First-principles data

PaIrS4 (space group Cccm, No. 66)
functional: r²SCAN
electron mass (along b): 0.92 m_e
electron mass (along a): 1.4 m_e
electron mass (along c): 2.1 m_e

WO(PO4) (space group C2/c, No. 15)
functional: r²SCAN+U
electron mass (along c): 0.60 m_e
electron mass (normal to the bc plane): 1.2 m_e
electron mass (along b): 14 m_e

Na2MnCr2O6 (space group C2/m)
functional: r²SCAN+U
electron mass (at 2° from [101]): 2.9 m_e
electron mass (along b): 5.3 m_e
electron mass (at 5° from [10−1]): 10 m_e

C10H8BrNO3 (space group P21, No. 4)
functional: r²SCAN+rVV10
electron mass (along b): 3.0 m_e
electron mass (along a): 4.8 m_e